Computed values

With rev-vdW-DF2, we obtain for monoclinic Bi8SeS5 [C2/m] a crystal density of 7.890 g/cc, an average nearest-neighbor distance ⟨d_NN⟩ of 2.895 angstrom, a cell length a of 26.29 angstrom, a b of 4.225 angstrom, a length of lattice vector c of 7.272 angstrom and a conventional unit cell angle β of 95.07 degrees.
With r2SCAN, we obtain for trigonal Y9Al3S2O [P-3m1] a crystal density of 4.289 g/cc, an average nearest-neighbor distance ⟨d_NN⟩ of 2.659 angstrom, a cell length a of 7.060 angstrom, a length of lattice vector c of 8.623 angstrom, a mean bond length at the O site for 6-fold coordination of 2.366 angstrom and a mean bond length at the S site for 6-fold coordination of 2.559 angstrom.
Calculations on Cd4FeOTe2Se2 [C2] with r2SCAN yield a crystal density of 5.792 g/cc, an average nearest-neighbor distance ⟨d_NN⟩ of 2.368 angstrom, a cell length a of 13.29 angstrom, a b of 6.030 angstrom, a length of lattice vector c of 9.418 angstrom and a conventional unit cell angle β of 134.8 degrees.
Calculations on orthorhombic Mg4Hf4SbAs3 [Amm2] with r2SCAN yield a crystal density of 7.697 g/cc, an average nearest-neighbor distance ⟨d_NN⟩ of 2.772 angstrom, a cell length a of 5.916 angstrom, a b of 5.933 angstrom, a length of lattice vector c of 14.23 angstrom and a mean bond length at the Sb site for 9-fold coordination of 2.956 angstrom.
Calculations on rhombohedral CaSn2P2 [R-3m] with r2SCAN+rVV10 yield a crystal density of 4.644 g/cc, an average nearest-neighbor distance ⟨d_NN⟩ of 2.739 angstrom and a mean bond length at the Sn site for 3-fold coordination of 2.689 angstrom.
Calculations on monoclinic Ba2Sc2CuAgSe6 [Pm] with HSE06 yield a crystal density of 5.457 g/cc, an average nearest-neighbor distance ⟨d_NN⟩ of 2.721 angstrom, a cell length a of 8.437 angstrom, a b of 4.094 angstrom, a length of lattice vector c of 9.303 angstrom and a conventional unit cell angle β of 107.0 degrees.
Calculations on Ti2Au2AlGa3 [Fmmm] with r2SCAN yield a crystal density of 9.515 g/cc, an average nearest-neighbor distance ⟨d_NN⟩ of 2.777 angstrom, a cell length a of 7.692 angstrom, a b of 8.012 angstrom, a length of lattice vector c of 8.222 angstrom and a mean bond length at the Al site for 12-fold coordination of 2.820 angstrom.
Calculations on CoPd2PtSe6 [R-3] with r2SCAN yield a crystal density of 8.020 g/cc, an average nearest-neighbor distance ⟨d_NN⟩ of 2.447 angstrom, a cell length a of 6.370 angstrom, a length of lattice vector c of 16.63 angstrom, a mean bond length at the Pd site for 7-fold coordination of 2.608 angstrom and a mean bond length at the Pt site for 7-fold coordination of 2.639 angstrom.
With HSE06, we obtain for monoclinic Cs2KRbTe2Se4 [Cm] a crystal density of 4.203 g/cc, an average nearest-neighbor distance ⟨d_NN⟩ of 2.973 angstrom, a cell length a of 11.23 angstrom, a b of 8.192 angstrom, a length of lattice vector c of 8.254 angstrom and a conventional unit cell angle β of 90.17 degrees.
Calculations on orthorhombic Co2CuAg3Al4 [Amm2] with PBEsol yield a crystal density of 7.002 g/cc, an average nearest-neighbor distance ⟨d_NN⟩ of 2.667 angstrom, a cell length a of 3.885 angstrom, a b of 3.887 angstrom, a length of lattice vector c of 19.25 angstrom and a mean bond length at the Cu site for 12-fold coordination of 2.684 angstrom.
Calculations on TiCoRh [P2/c] with PBEsol yield a crystal density of 9.055 g/cc, an average nearest-neighbor distance ⟨d_NN⟩ of 2.498 angstrom, a cell length a of 5.201 angstrom, a b of 7.438 angstrom, a length of lattice vector c of 8.215 angstrom and a conventional unit cell angle β of 104.5 degrees.
With r2SCAN, we obtain for orthorhombic FeCo4PtNi6 [Immm] a crystal density of 10.37 g/cc, an average nearest-neighbor distance ⟨d_NN⟩ of 2.449 angstrom, a cell length a of 3.493 angstrom, a b of 7.277 angstrom, a length of lattice vector c of 10.57 angstrom and a mean bond length at the Pt site for 12-fold coordination of 2.557 angstrom.
Calculations on orthorhombic Cu9AlIn2 [Immm] with PBEsol yield a crystal density of 8.764 g/cc, an average nearest-neighbor distance ⟨d_NN⟩ of 2.499 angstrom, a cell length a of 4.143 angstrom, a b of 6.076 angstrom, a length of lattice vector c of 12.47 angstrom and a mean bond length at the Al site for 8-fold coordination of 2.460 angstrom.
With r2SCAN, we obtain for hexagonal Ti6CuAlGa [P-6] a crystal density of 5.096 g/cc, an average nearest-neighbor distance ⟨d_NN⟩ of 2.628 angstrom, a cell length a of 7.350 angstrom, a length of lattice vector c of 3.116 angstrom, a mean bond length at the Ga site for 9-fold coordination of 2.726 angstrom and a mean bond length at the Al site for 9-fold coordination of 2.752 angstrom.
Calculations on monoclinic Mn3PtNi4 [C2/m] with PBEsol yield a crystal density of 10.37 g/cc, an average nearest-neighbor distance ⟨d_NN⟩ of 2.474 angstrom and a mean bond length at the Mn site for 12-fold coordination of 2.565 angstrom.
Calculations on CaCu4As2 [P42/mnm] with r2SCAN yield a crystal density of 6.789 g/cc, an average nearest-neighbor distance ⟨d_NN⟩ of 2.525 angstrom, a cell length a of 7.454 angstrom, a length of lattice vector c of 3.910 angstrom and a mean bond length at the As site for 6-fold coordination of 2.476 angstrom.
With PBEsol, we obtain for monoclinic Hg3Te2S [C2] a crystal density of 8.778 g/cc, an average nearest-neighbor distance ⟨d_NN⟩ of 2.598 angstrom, a cell length a of 21.21 angstrom, a b of 4.410 angstrom, a length of lattice vector c of 7.703 angstrom and a conventional unit cell angle β of 111.0 degrees.
With r2SCAN, we obtain for triclinic CsHg2TlTeSe3 [P1] a crystal density of 6.148 g/cc, an average nearest-neighbor distance ⟨d_NN⟩ of 2.687 angstrom, a cell length a of 7.097 angstrom, a b of 7.336 angstrom, a length of lattice vector c of 7.380 angstrom and a mean bond length at the Te site for 2-fold coordination of 2.755 angstrom.
Calculations on monoclinic HfSc5Ru8In2 [P2/m] with r2SCAN yield a crystal density of 9.140 g/cc, an average nearest-neighbor distance ⟨d_NN⟩ of 2.741 angstrom, a cell length a of 7.816 angstrom, a b of 4.531 angstrom, a length of lattice vector c of 7.851 angstrom and a conventional unit cell angle β of 109.6 degrees.
Calculations on monoclinic Ba3Sr3ZrO8 [C2/m] with r2SCAN yield a crystal density of 5.148 g/cc, an average nearest-neighbor distance ⟨d_NN⟩ of 2.393 angstrom, a cell length a of 10.47 angstrom, a b of 10.48 angstrom, a length of lattice vector c of 7.328 angstrom and a conventional unit cell angle β of 134.2 degrees.
With PBEsol, we obtain for In3GaSb3As [Pm] a crystal density of 5.334 g/cc, an average nearest-neighbor distance ⟨d_NN⟩ of 2.663 angstrom, a cell length a of 7.647 angstrom, a b of 4.478 angstrom, a length of lattice vector c of 7.769 angstrom and a conventional unit cell angle β of 90.05 degrees.
Calculations on monoclinic FePtCo2Mn8 [Pm] with PBEsol (remark: doubtful) yield a crystal density of 10.13 g/cc, an average nearest-neighbor distance ⟨d_NN⟩ of 2.431 angstrom, a cell length a of 4.327 angstrom, a b of 5.012 angstrom, a length of lattice vector c of 6.110 angstrom and a conventional unit cell angle β of 90.54 degrees.
With PBEsol, we obtain for Ti2Ta3NbMn6 [I4mm] a crystal density of 10.89 g/cc, an average nearest-neighbor distance ⟨d_NN⟩ of 2.591 angstrom, a cell length a of 4.244 angstrom, a length of lattice vector c of 17.96 angstrom, a mean bond length at the Nb site for 8-fold coordination of 2.602 angstrom and a mean bond length at the Ta site for 8-fold coordination of 2.603 angstrom.
With HSE06, we obtain for trigonal Bi3SbSi6S18 [P3] a crystal density of 3.267 g/cc, an average nearest-neighbor distance ⟨d_NN⟩ of 2.179 angstrom, a cell length a of 8.480 angstrom, a length of lattice vector c of 12.20 angstrom, a mean bond length at the Bi site for 3-fold coordination of 2.587 angstrom and a mean bond length at the Sb site for 3-fold coordination of 2.473 angstrom.
With HSE06+D3, we obtain for rhombohedral HfZrTiS3Se3 [R3] a crystal density of 5.191 g/cc, an average nearest-neighbor distance ⟨d_NN⟩ of 2.500 angstrom, a cell length a of 6.268 angstrom, a length of lattice vector c of 18.35 angstrom, a mean bond length at the Zr site for 6-fold coordination of 2.607 angstrom and a mean bond length at the Hf site for 6-fold coordination of 2.585 angstrom.
Calculations on BeCdSn4Zn2Te8 [P-1] with PBEsol yield a crystal density of 6.819 g/cc, an average nearest-neighbor distance ⟨d_NN⟩ of 2.873 angstrom, a cell length a of 7.349 angstrom, a b of 8.401 angstrom, a length of lattice vector c of 8.429 angstrom and a mean bond length at the Cd site for 6-fold coordination of 2.971 angstrom.
With r2SCAN, we obtain for hexagonal Ti2PtAl3 [P63/mmc] a crystal density of 6.557 g/cc, an average nearest-neighbor distance ⟨d_NN⟩ of 2.675 angstrom, a cell length a of 5.180 angstrom, a length of lattice vector c of 8.102 angstrom and a mean bond length at the Ti site for 16-fold coordination of 3.025 angstrom.
With PBEsol, we obtain for rhombohedral Ta2Co3Ru [R-3m] a crystal density of 13.68 g/cc, an average nearest-neighbor distance ⟨d_NN⟩ of 2.515 angstrom, a cell length a of 4.739 angstrom, a length of lattice vector c of 11.97 angstrom, a mean bond length at the Co site for 6-fold coordination of 2.386 angstrom and a mean bond length at the Ru site for 6-fold coordination of 2.419 angstrom.
Calculations on triclinic Na4In4AsP3 [P1] with HSE06 yield a crystal density of 3.872 g/cc, an average nearest-neighbor distance ⟨d_NN⟩ of 2.717 angstrom, a cell length a of 5.561 angstrom, a b of 8.078 angstrom, a length of lattice vector c of 8.380 angstrom and a mean bond length at the P site for 7-fold coordination of 2.867 angstrom.
With PBEsol, we obtain for Ca2SiTe4 [Cmmm] a crystal density of 4.438 g/cc, an average nearest-neighbor distance ⟨d_NN⟩ of 2.860 angstrom, a cell length a of 9.302 angstrom, a b of 12.43 angstrom, a length of lattice vector c of 4.003 angstrom and a mean nearest-neighbour distance of Te of 2.770 angstrom.
With r2SCAN, we obtain for orthorhombic HfZr3Ti4As4 [Amm2] a crystal density of 7.426 g/cc, an average nearest-neighbor distance ⟨d_NN⟩ of 2.707 angstrom, a cell length a of 5.334 angstrom, a b of 5.334 angstrom, a length of lattice vector c of 14.83 angstrom and a mean bond length at the Zr site for 5-fold coordination of 2.781 angstrom.
Calculations on orthorhombic Pd3Pt9Al4 [Amm2] with PBEsol yield a crystal density of 15.67 g/cc, an average nearest-neighbor distance ⟨d_NN⟩ of 2.599 angstrom, a cell length a of 7.855 angstrom, a b of 7.684 angstrom, a length of lattice vector c of 7.663 angstrom and a mean bond length at the Pt site for 12-fold coordination of 2.752 angstrom.